First-principles data

When InSb₃Se₂Te₄ (space group Cm) is calculated with PBE+D3(BJ) (remark: doubtful: it includes the strain energy of another functional's geometry), the formation energy is -0.20 eV per atom. We ran PET-OMAD-S (machine-learned potential) on ZnSiN₂ (space group R3m) ((0001) plane strained biaxially by +1.6%) and found that its volume is 10.7 Å³ per atom. We ran revTPSS on ordered Sn₀.₅Ge₀.₅ (space group C2/m) and found that its formation energy is 0.01 eV per atom. We ran GGA-PBE on RbC8 (space group Fddd) (remark: doubtful) and found that its density of states within about 0.4 eV of the Fermi level is 0.193 states/eV per atom. We ran GGA-PBEsol on cubic perovskite PbTiO₃ and found that its density is 8.332 g/cm³, its mean distance to the nearest neighbour is 2.124 Å, its lattice constant a is 3.923 Å and its mean distance from the Ti site to its 6 nearest neighbours is 1.962 Å. Experiment gives it a = 3.97 Å (cubic). Experiment gives PbTiO3 (tetragonal perovskite, P4mm) a density of 7.97 g/cm³. When Nb₄CN₃ (space group Cmmm) (applied [001]–[010] shear of +2.25%) is calculated with r²SCAN, the density of states within about 0.2 eV of the Fermi level is 0.372 states/eV per atom, the energy relative to the unstrained cell is 2.206 meV/atom and the shear stress is 2.955 GPa. We ran PET-OMat-S (machine-learned potential) on Mg₂PdAg (space group P4/mmm) (under biaxial strain of +3.6% in the (110) plane, other dimensions fixed) and found that its lowest optical phonon at the zone centre (negative if imaginary) is 74.05 cm⁻¹. When 2H-WSSe (space group P6₃mc) is calculated with GFN1-xTB (tight binding) (remark: doubtful: it relaxed to a cell whose proportions differ from the given one's by over 8%), the volume is 17.8 Å³ per atom. When HgSiN2 (space group P3m1) (at 2.5 GPa) is calculated with r²SCAN, the volume is 12.1 Å³ per atom. When a two-dimensional crystal of ordered In₀.₅Ga₀.₅S₀.₂₅Se₀.₇₅ (biaxial strain ε∥ = +4.8%) is calculated with r²SCAN, the energy relative to the unstrained cell is 36.24 meV/atom and the mean in-plane stress, positive in tension is 3.430 N/m. We ran HSE on Nd₂NiO₄ (space group Fmmm) (under an applied pressure of 10 GPa) and found that its magnetic moment is 0.00 μB per atom. We ran revPBE on AuVO₂ (space group R-3m) and found that its density of states within about 0.2 eV of the Fermi level is 0.447 states/eV per atom, its mean Fermi velocity is 3.075 10⁵ m/s, its spin polarisation near the Fermi level is 87.20 % and its largest spin moment on one atom is 0.998 μB.